{"formula": "Si4C3Ge", "sg": "P3m1, No. 156", "xc": "rev-vdW-DF2", "cell length a [angstrom]": 3.046, "c-axis lattice parameter [angstrom]": 13.37, "ρ [g cm⁻³]": 3.416, "⟨d_NN⟩ [angstrom]": 1.957}